DFT results

Within HSE06, Hf3GeO8 [I-42m, no. 121] is found to have a calculated widest gap near the Fermi level of 6.384 eV and a calculated gap between filled and empty levels of 6.384 eV.